{"compound": "WNi12Zn3", "space_group": "P4/mmm", "system": "Co substituting for Ni (site 4 of 5), 8.33% Co", "method": "r²SCAN", "unit cell dimension a [Å]": 3.565, "lattice constant c [Å]": 14.05, "average distance from the dopant site to its 12 nearest neighbors [Å]": 2.513, "lattice volume change on a per-atom basis [%]": 0.026}